Calculated properties

Rh (Fm-3m), cleavage through a sheet of interstitial He in the (111) plane, 4.0 He per nm² or 1 per 4 primitive cells of the plane, neutral cell, cut between atomic planes 2.19 Å apart
functional: DFT-r2SCAN
remark: not checked against measurements; r2SCAN probably overstates the clean faces' magnetism
segregation energy per He atom from the bulk to the relaxed fracture surface (negative for an embrittler): -5.10 eV
relative change in relaxed cleavage energy compared with the pristine crystal: -71.9 %
relaxed work of separation W_sep (both surfaces combined): 1.276 J m-2